Computed values

When Hf2ZrTiO8 (P1) is calculated with PET-OMat-S (machine-learned potential), the energy of mixing from HfZrO4 and HfTiO4 in the Pc structure is 9.764 meV/atom.